Computed values

We ran r²SCAN on Ca₂Pt₃Sb in R3̄m, rhombohedral and found that its volume is 19.9 Å³/atom.
We ran r²SCAN on Pd₂Se₃ in Pbcn, orthorhombic and found that its volume is 19.8 Å³/atom.